First-principles data

[hybrid DFT (HSE06)] BaSrNi2O6 in Fm-3m (remark: doubtful: the cell and its end members may not have kept one structure): enthalpy of mixing ΔH_mix from the Pm3̄m end members SrNiO₃ and BaNiO₃ = 10.20 meV atom⁻¹